Formula; Functional; Remark; Closest Al(ads)–Cu(surf) contact [Å]; Closest H(ads)–Cu(surf) contact [Å]; Maximum Al-H bond length within the adsorbate [Å]
AlH3 adsorbed on Cu(111); rev-vdW-DF2; some starts fell apart, so it may be short-lived; 2.47; 1.63; 1.77